{"compound": "bare Mo(110)", "system": "ordered monolayer of the phosphonic acid C10H6F17O3P (R-PO(OH)2 → RPO3H* + ½ H2, R = 1H,1H,2H,2H-perfluorodecyl), 2.86 molecules per nm², 1 per cell", "method": "r2SCAN+rVV10 on rev-vdW-DF2 geometries", "remark": "not checked against measurements", "average reaction energy per adsorbate (uncoated surface and gas as reference, negative = favourable) [eV]": -3.71, "bare-surface work function Φ_0 [eV]": 4.76}
{"compound": "anatase-type TiO2 with a clean exposed (101) plane", "system": "ordered monolayer of the sulfonic acid C12H26O3S (R-SO3H → RSO3* + H*, R = dodecyl, H* on a surface anion), 2-molecule cell, 3.45 molecules/nm²", "method": "r2SCAN+rVV10 on rev-vdW-DF2 geometries", "remark": "not checked against measurements", "average reaction energy per adsorbate (uncoated surface and gas as reference, negative = favourable) [eV]": -2.83}
{"compound": "unmodified copper (100)", "system": "ordered monolayer of the amine C4H11N (R-NH2 → RNH2*, R = butyl), 2-molecule cell, 4.51 molecules/nm²", "method": "r2SCAN+rVV10 on rev-vdW-DF2 geometries", "remark": "not checked against measurements; not every molecule is bonded to the surface", "average reaction energy per adsorbate (uncoated surface and gas as reference, negative = favourable) [eV]": -1.02}
{"compound": "bare Ag(111)", "system": "ordered monolayer of the carboxylic acid C5H10O2 (R-COOH → RCOO* + ½ H2, R = butyl), 5.56 molecules per nm², 2 per cell", "method": "optB88-vdW on rev-vdW-DF2 geometries", "remark": "not checked against measurements", "average reaction energy per adsorbate (uncoated surface and gas as reference, negative = favourable) [eV]": -0.81}
{"compound": "unmodified tungsten (110)", "system": "ordered monolayer of the thiol C12H26S (R-SH → RS* + ½ H2, R = dodecyl), 1-molecule cell, 4.72 molecules/nm²", "method": "optB88-vdW on rev-vdW-DF2 geometries", "remark": "not checked against measurements", "average reaction energy per adsorbate (uncoated surface and gas as reference, negative = favourable) [eV]": -3.65}
{"compound": "pristine α-Al2O3(0001)", "system": "ordered monolayer of the phosphonic acid C8H19O3P (R-PO(OH)2 → RPO3H* + H*, R = octyl, H* on a surface anion), 1-molecule cell, 5.11 molecules/nm²", "method": "BEEF-vdW on rev-vdW-DF2 geometries", "remark": "not checked against measurements; protons moved, so the layer isn't quite the equation's product; includes a rearrangement of the surface", "average reaction energy per adsorbate (uncoated surface and gas as reference, negative = favourable) [eV]": -3.18}
{"compound": "OH-terminated α-quartz SiO2(0001) with 9.7 geminal OH groups per nm²", "system": "ordered monolayer of the aminosilane C22H49NSi (O-H* + R-SiMe2(NMe2) → O-SiMe2R* + HNMe2, R = octadecyl), 2-molecule cell, 3.25 molecules/nm²", "method": "optB88-vdW on rev-vdW-DF2 geometries", "remark": "not checked against measurements", "average reaction energy per adsorbate (uncoated surface and gas as reference, negative = favourable) [eV]": -2.09}
{"compound": "unmodified ruthenium (0001)", "system": "ordered monolayer of the amine C12H27N (R-NH2 → RNH2*, R = dodecyl), 1-molecule cell, 5.29 molecules/nm²", "method": "rev-vdW-DF2", "remark": "not checked against measurements", "average reaction energy per adsorbate (uncoated surface and gas as reference, negative = favourable) [eV]": -1.92, "energy change per unit area on reaction of the gas with the uncoated surface (negative if energy is released) [eV/nm²]": -10.1, "bare-surface work function Φ_0 [eV]": 5.35}
{"compound": "bare m-HfO2(-111) surface", "system": "ordered monolayer of the carboxylic acid C12H24O2 (R-COOH → RCOO* + H*, R = undecyl, H* on a surface anion), 1-molecule cell, 2.29 molecules/nm²", "method": "rev-vdW-DF2", "remark": "not checked against measurements", "average reaction energy per adsorbate (uncoated surface and gas as reference, negative = favourable) [eV]": -3.29, "energy change per unit area on reaction of the gas with the uncoated surface (negative if energy is released) [eV/nm²]": -7.5}
{"compound": "uncoated TiN(100) substrate", "system": "ordered monolayer of the sulfonic acid C12H26O3S (R-SO3H → RSO3* + ½ H2, R = dodecyl), 1-molecule cell, 3.74 molecules/nm²", "method": "rev-vdW-DF2", "remark": "not checked against measurements", "average reaction energy per adsorbate (uncoated surface and gas as reference, negative = favourable) [eV]": -3.46, "energy change per unit area on reaction of the gas with the uncoated surface (negative if energy is released) [eV/nm²]": -12.9, "bare-surface work function Φ_0 [eV]": 3.20}
{"compound": "uncoated Cu2O(111) substrate", "system": "ordered monolayer of the sulfonic acid C6H6O3S (R-SO3H → RSO3* + H*, R = phenyl, H* on a surface anion), 1-molecule cell, 3.23 molecules/nm²", "method": "r2SCAN+rVV10 on rev-vdW-DF2 geometries", "remark": "not checked against measurements; a non-stoichiometric surface may be more stable; includes a rearrangement of the surface", "average reaction energy per adsorbate (uncoated surface and gas as reference, negative = favourable) [eV]": -2.52}
{"compound": "bare monoclinic ZrO2(-111)", "system": "ordered monolayer of the thiol C10H5F17S (R-SH → RS* + H*, R = 1H,1H,2H,2H-perfluorodecyl, H* on a surface anion), 3.38 molecules per nm², 3 per cell", "method": "optB88-vdW on rev-vdW-DF2 geometries", "remark": "not checked against measurements; protons moved, so the layer isn't quite the equation's product", "average reaction energy per adsorbate (uncoated surface and gas as reference, negative = favourable) [eV]": -2.35}
{"compound": "bare Au(111)", "system": "ordered monolayer of the phosphonic acid C4H11O3P (R-PO(OH)2 → RPO3H* + ½ H2, R = butyl), 3.43 molecules per nm², 1 per cell", "method": "rev-vdW-DF2", "remark": "not checked against measurements; without the herringbone reconstruction", "average reaction energy per adsorbate (uncoated surface and gas as reference, negative = favourable) [eV]": -0.68, "energy change per unit area on reaction of the gas with the uncoated surface (negative if energy is released) [eV/nm²]": -2.3, "bare-surface work function Φ_0 [eV]": 5.46}
{"compound": "unmodified cobalt (0001)", "system": "ordered monolayer of the carboxylic acid C12H24O2 (R-COOH → RCOO* + ½ H2, R = undecyl), 1-molecule cell, 3.81 molecules/nm²", "method": "optB88-vdW on rev-vdW-DF2 geometries", "remark": "not checked against measurements", "average reaction energy per adsorbate (uncoated surface and gas as reference, negative = favourable) [eV]": -2.32}
{"compound": "bare rutile SnO2(110)", "system": "ordered monolayer of the phosphonic acid C18H39O3P (R-PO(OH)2 → RPO3H* + H*, R = octadecyl, H* on a surface anion), 1-molecule cell, 2.33 molecules/nm²", "method": "optB88-vdW on rev-vdW-DF2 geometries", "remark": "not checked against measurements; sensitive to the slab's thickness; protons moved, so the layer isn't quite the equation's product", "average reaction energy per adsorbate (uncoated surface and gas as reference, negative = favourable) [eV]": -5.78}
{"compound": "bare m-WO3(001) surface", "system": "ordered monolayer of the thiol C18H38S (R-SH → RS* + H*, R = octadecyl, H* on a surface anion), 2-molecule cell, 3.69 molecules/nm²", "method": "rev-vdW-DF2", "remark": "not checked against measurements; protons moved, so the layer isn't quite the equation's product", "average reaction energy per adsorbate (uncoated surface and gas as reference, negative = favourable) [eV]": -2.39, "energy change per unit area on reaction of the gas with the uncoated surface (negative if energy is released) [eV/nm²]": -8.8}